When the reaction HfCl4 → HfCl3* + Cl* at a full inhibitor layer of trichloro(propyl)silane (bound by Si(nPr)Cl3 → SiC3H7Cl* + 2 Cl*; 1.3 per nm²) on pristine Ru(0001) (1.57 nm² surface unit cell) is calculated with r²SCAN+rVV10 (remark: the inhibitors move aside, over an unknown barrier), the reacting Hf-Cl distance at the transition state is 2.70 Å, the reacting Hf-Ru distance at the transition state is 3.34 Å and the reacting Cl-Ru distance at the transition state is 2.85 Å.